[Meep, on r2SCAN with the gap of VASP's r2SCAN] Sr2Ca2Bi2O in I4/mmm, gap: own, wavelength: 248, period: 100, width: 30, height: 150: wire-grid polarization extinction ratio (PER) at 248 nm = 30.7 dB, wire-grid pass-axis transmission (248 nm) = 44 %
[r2SCAN+rVV10 with independent particles and HSE06's gap, at long wavelengths] CuGeAsS in Pca21: static birefringence Δn (IPA) = 0.133, n(0) (IPA) = 3.40